Compound & Symmetry & System & Theory & Remark & Result \\
\hline
wurtzite AlN & P63mc & Hf on Al's site next to a vacancy of N, net spin 0 μB at charge +2 and 1 μB at charge +1 & HISS & the pair isn't bound at some charges; such barriers missed their lab check, and real ones can be far lower & electron capture barrier from Marcus theory (initial charge state +2) 2.02 eV; classical hole trapping barrier from configuration-coordinate potential energy curves, defect charge +1 before capture 2.35 eV; nonradiative hole capture barrier in the Marcus approximation, charge state +1 before capture 2.06 eV \\
reaction TiCpCl2* → TiCpCl* + Cl* on Si/Ti-terminated Ti5Si3(0001) & - & - & harmonic transition-state theory on optB88-vdW//rev-vdW-DF2 & the same calculation in rev-vdW-DF2 missed its lab check on barriers; the program warned about an electronic state & common logarithm of the rate constant of the back reaction in s⁻¹ per site, at 300 °C and unit coverages 4.9 \\
MoP & P$\bar{6}$m2 & Zn diffusing by the vacancy mechanism, Mo-site substitutional–vacancy pair, vacancy also on the Mo site & r²SCAN & this method missed its lab check; a structure wasn't relaxed in its final electronic state; a saddle isn't fully relaxed & E$_a$ for diffusion at constant c$_v$ 3.58 eV \\
silicon (100) surface in the 2×1 reconstruction with one hydrogen atom at each end of every dimer & - & etch step H2O2(g) → H2O (near the surface, with no covalent bond to it) + O (on the site's neighbour Si and a further Si), with the surface's Si-Si parted (the first reaction of H2O2 near the Si-Si back bond of (*Si)2(*SiH)SiH; biaxially strained by -2%), simulation cell of 1.14 nm² & transition-state theory on HSE06-D3(BJ)//r²SCAN+rVV10 & r2SCAN+rVV10 missed its lab check on barriers; another bond may react more easily & common logarithm of the rate in s⁻¹ per empty site for crossing the barrier from the gas at 1 Torr and 25 °C -13.8; common logarithm of the rate in s⁻¹ per empty site for crossing the barrier from the gas at 1 Torr and 250 °C -6.7; common logarithm of the rate in s⁻¹ per empty site for crossing the barrier from the gas at 1 Torr and 600 °C -2.7; log10(k/s⁻¹) for barrier crossing from the adsorbed state at 25 °C -7.1; log10(k/s⁻¹) for barrier crossing from the adsorbed state at 250 °C 1.3 \\
aqueous conversion of [Zr(C5H8NO2)(OH)3(H2O)] (octahedral, singlet, ligand bound by 1 amine N and 1 carboxyl O) to [Zr(C5H9NO2)(OH)4(H2O)] (octahedral, singlet, ligand bound by 1 carboxyl O, protonated at amine N) & - & balanced by liquid water; ligand, in any protonation state: L-prolinate & ωB97M-V/SMD//B3LYP-D4 with 12 explicit outer waters and a learned potential's vibrations & not checked against measurements; unsure by about 10 kJ/mol & standard ΔG at 25 °C 7.0 kJ/mol \\
reaction Ru(EtCp)2* → Ru(EtCp)* + (EtCp)* on Ru(0001) precovered with 7.5 CO per nm² & - & in-plane cell area 1.59 nm² & rev-vdW-DF2 & this method missed its lab check on clean surfaces' barriers; DFT didn't follow the whole path & activation barrier relative to the adsorbed reactant 1.24 eV \\
bare bixbyite In2O3(111) & - & surface O atom (bonded to 3 In, and to Hf of the adsorbate; 0.2 Å below the adsorbate-free surface's top heavy atom; one of 3 alike) beside reacted HfCl4 (split into Cl3Hf (on In and O) and Cl (on In)), coverage 0.56 per nm² & PBEsol ΔSCF on r²SCAN+rVV10 geometries & its lab check passed, but had no case like this; other products may be lower & BE(O 1s) relative to E$_{vac}$ of the surface prior to adsorption (single-line experimental calibration) 535.47 eV; oxygen 1s core-electron binding energy shift (ΔCEBE) from the same level in the substrate 0.36 eV \\
amorphous In-Zn oxide (In:Zn = 1:1) & - & H atom (neighbours Zn at 1.71 Å (which has 3 O), In at 1.99 Å (4 O), In at 2.13 Å (5 O); nearest O at 2.74 and 2.84 Å) at an O vacancy holding one H (charge +1; as H on metal; the missing O was bonded to 2 In and 2 Zn; nearest metals Zn at 1.9 Å, In at 2.1 Å, In at 2.2 Å, Zn at 2.3 Å and Zn at 3.0 Å) & HSE06 on r²SCAN geometries & such values missed their lab check, which had only other elements; a learned potential made the glass & NQCC C_Q for ²H -0.042 MHz; quadrupole asymmetry parameter η 0.87 \\
oxygen vacancy (V_O) in the vicinity of the SiO$_2$/Si(001) interface & - & 5.9 Å into the amorphous SiO2 from interface 1, total charge 0, reaction: Si-Si + a free H atom → Si• + H-Si, or a bridge of H & r²SCAN+rVV10 + transition-state theory with a kT/h prefactor & one path at one site in one model; more than one step, with one saddle converged; r2SCAN's zero-point terms may not suit the hybrids; not checked against measurements & zero-point-corrected log10 of the reverse reaction rate in s⁻¹ at 125 °C 2.5; zero-point-corrected log10 of the reverse reaction rate in s⁻¹ at 400 °C 7.0 \\
initially bare Ge(100), with buckled dimers (p(2×2)), after adsorbing 12.5 S per nm² & - & reaction H2S(g) → S(surface) + H2(g), 1.28 nm² cell & RPBE//r²SCAN+rVV10 & r2SCAN+rVV10 missed its lab check on metals; a rebuilt layer, which a real surface needn't reach & average reaction energy from zero to this coverage -0.39 eV \\
Pd$_2$Si & P$\bar{6}$2m & neutral Pd vacancy (V$_{Pd}$) & r²SCAN & not checked against measurements & E$_{form}$ vs. elemental bulk Pd 1.58 eV \\
quartz (SiO$_2$) & P3$_2$21 & defect pair of substitutional Zr on the Si site and an O self-interstitial (Zr$_{Si}$–O$_{i}$), total spin moment of 1 μB in the +1 charge state and 0 μB in the 0 charge state & HISS + one-dimensional multiphonon theory with HSE06 coupling & it has rearranged away from the named sites; one vibration describes it poorly; near or past the s-wave limit, so it only shows fast capture; such values missed their lab check badly, and real capture can be far faster & direct multiphonon hole capture cross-section at room temperature, charge state 0 1.6e-14 cm² \\